Calculated properties

compound & symmetry & case & theory & remark & E_surf [J/m^2] \\
\hline
RuW2Ta3 & P4/mmm, No. 123 & (1 1 0) face, film thickness 9.0 Å & HSE06 & doubtful: it includes the strain energy of another functional's geometry & 3.23 \\
Pt2FeZr5 & Pbam, No. 55 & (0 1 0) face, film thickness 10.3 Å & r²SCAN+rVV10 & - & 1.97 \\